{"compound": "Cs4BaI6", "space_group": "C2/m", "method": "r2SCAN+rVV10", "computed band gap [eV]": 4.56}
{"compound": "Li2HgSCl2", "space_group": "Cmc21", "method": "r2SCAN+rVV10", "remark": "without LO-TO splitting", "highest zone-center phonon [cm-1]": 392}
{"compound": "AgNO3·H2O", "space_group": "C2", "method": "DFT-r2SCAN", "electron mass in the lightest direction [mₑ]": 0.72, "density-of-states mass of the electrons [mₑ]": 2.42, "electrons' distance to the next band at their edge [eV]": 0.43, "electrons' least distance to the next band, among the states near their edge [eV]": 0.38, "hole mass in the lightest direction [mₑ]": 1.19, "density-of-states mass of the holes [mₑ]": 10.83}
{"compound": "NaHfOsH6", "space_group": "F-43m", "method": "DFT-r2SCAN", "largest atomic moment [μB]": 0.28, "magnetisation [T]": 0.12, "size of the spin polarisation at Fermi level [%]": 62, "lead of parallel spins over the best other order [meV per magnetic atom]": 19.8}
{"compound": "AgZnPO4", "space_group": "I-4", "method": "DFT-r2SCAN", "static dielectric constant": 7.1}
{"compound": "PbCN2", "space_group": "Pnma", "method": "r2SCAN+rVV10", "barrier to sliding [meV/Å²]": 8.85, "barrier to sliding, at the harder gap if there are two [meV/Å²]": 8.85}
{"compound": "Li2Ni6Sn7", "space_group": "P3m1", "method": "DFT-r2SCAN", "density [g/cm³]": 7.87, "cohesive energy [eV/atom]": 3.79, "states at Fermi level [per eV per atom]": 0.388}
{"compound": "Li4MgSeS2", "space_group": "R3m", "method": "DFT-HSE06", "volume [Å³/atom]": 16.5}